DFT results

According to PET-MAD-S 1.6 (machine-learned potential), Sc2In3AlN6 in P3m1 (+2.4% biaxial strain in the (0001) plane) has a volume of 11.8 Å3/atom.

According to PET-OMat-S (machine-learned potential), rhombohedral Ca3Ni8In in R3m, No. 160 (at 15 GPa) has a volume of 13.3 Å3/atom.

According to DFT-r2SCAN, orthorhombic Ti2Fe7 in Fmmm, No. 69 (remark: doubtful) has a volume of 12.9 Å3/atom.

According to DFT-r2SCAN, LiAgCrO4 in I-4 (+1.2% uniaxial strain along [001]) has a volume of 14.5 Å3/atom.

At the PET-OMat-S (machine-learned potential) level, tetragonal LaBiS in P4/nmm, No. 129 ((001)-plane biaxial strain: -0.8%) shows a volume of 27.8 Å3/atom.

At the DFT-PBEsol level, trigonal LiCuVF6 in P312, No. 149 shows a volume of 10.5 Å3/atom.

According to vdW-DF2, monoclinic K2SrZn2S4 in C2/m, No. 12 has a volume of 27.2 Å3/atom.

According to MACE-MPA-0 (machine-learned potential), tetragonal TiW8 in I4/mmm, No. 139 has a volume of 16.0 Å3/atom.

According to DFT-PBEsol, tetragonal KLiSn4Br10 in I422, No. 97 has a volume of 28.9 Å3/atom.

According to DFT-PBEsol, trigonal NiAgPd2Al2 in P3m1, No. 156 has a volume of 13.9 Å3/atom.

At the DFT-r2SCAN level, triclinic Co3RuNi4Si4 in P-1, No. 2 ((100)-plane biaxial strain: +1%) shows a volume of 11.0 Å3/atom.

According to DFT-PBEsol, tetragonal RbLi2CrO4 in I-42m, No. 121 ((101)-layered antiferromagnetic order) has a volume of 13.0 Å3/atom.